Computed values

Formula & Symmetry & Theory & Cell volume per atom [Å^3/atom] \\
\hline
monoclinic NbHfGa6 & C2/m, #12 & PET-MAD-S 1.6 (machine-learned potential) & 16 \\
cubic In3GaAs4 & P-43m, #215 & PET-OMat-S (machine-learned potential) & 28 \\